DFT results

Formula; System; Theory; Remark; Minimum adsorbate–surface C–Ru distance [Å]; Minimum adsorbate–surface O–Ru distance [Å]; Intra-adsorbate C–H bond length [Å]; Intra-adsorbate C–O bond length [Å]; Intra-adsorbate O–H bond length [Å]
CHOH on CH2CHCH2/Ru(0001) at a precoverage of 2.9 CH2CHCH2/nm²; surface cell area 1.02 nm²; rev-vdW-DF2; an adsorbed state may be short-lived; 2.06; 2.25; 1.11; 1.49; 0.98